| Formula | Case | Functional | Remark | Result |
|---|---|---|---|---|
| CHF3 adsorbed on α-cristobalite SiO2(101) with 4.9 Si-CH3 per nm² | coverage 0.61 per nm², intact | RPBE-D3//r2SCAN+rVV10 | not checked against measurements | adsorption energy E_ads (negative = exothermic) -0.24 eV |
| amorphous InGaZnO4 generated with a cooling rate of 270 K/ps | Zn atom (bonded to 5 O; 3.72 Å from the defect) at an O vacancy holding one H (charge -1; as H on metal; the missing O was bonded to 2 In and 1 Ga; nearest metals In at 1.8 Å, Ga at 2.1 Å, In at 2.4 Å, In at 3.5 Å and Ga at 3.5 Å) | LAK on r2SCAN geometries | such values missed their lab check; a learned potential made the glass; it may ionize in a larger cell; metals trap two of the electrons, and in HSE06 such forms are almost never as stable as charge +1 | nuclear quadrupole coupling constant C_Q of ⁶⁷Zn 16.6 MHz |
| reaction Ru(EtCp)2(g) + 37 O3(g) → Ru(s) + 14 CO2(g) + 37 O2(g) + 9 H2O(g) | - | optB88-vdW//rev-vdW-DF2 | this method missed its lab check, putting depositions too far uphill | reaction energy from total electronic energies -126.61 eV; reaction Gibbs energy at 200 °C with all gaseous species at partial pressures of 1 bar -141.29 eV; reaction Gibbs energy at 300 °C with all gaseous species at partial pressures of 1 bar -144.48 eV; reaction Gibbs energy at 400 °C with all gaseous species at partial pressures of 1 bar -147.59 eV |